Calculated properties

formula	system	theory	remark	result
CO adsorbate layer on the Si termination of ZrSi2(021) (axis convention c < a < b)	A = 0.92 nm²	harmonic free energies on optB88-vdW//rev-vdW-DF2	not checked against measurements; rough, and ignores reactions	equilibrium coverage (200 °C, under 10 Pa of CO) 0.0 per nm²; equilibrium coverage (300 °C, under 10 Pa of CO) 0.0 per nm²; equilibrium coverage (400 °C, under 10 Pa of CO) 0.0 per nm²
CH3N(CH2)CH3(a) → CH3N(CH)CH3(a) + H(a) on the W(110) facet	-	harmonic transition-state theory on RPBE//rev-vdW-DF2	-	log10 of the forward rate constant in s⁻¹ (200 °C) 8.6; log10 of the forward rate constant in s⁻¹ (300 °C) 9.4; log10 of the forward rate constant in s⁻¹ (400 °C) 10.0; log10 of the backward rate constant in s⁻¹ (300 °C, per site at unit coverages) 4.3
non-crystalline In-Ga oxide of metal composition In:Ga = 3:1	O atom (bonded to 4 In at 2.15 to 2.31 Å), no defects, quench #3	LAK on r2SCAN geometries	such values missed their lab check; a learned potential made the glass	quadrupole coupling C_Q of ¹⁷O 2.03 MHz
gaseous AuO⁻	singlet, anion of: gold monoxide	ωB97X-D3(BJ)	-	zero-point energy 0.041 eV; harmonic wavenumber 658 cm-1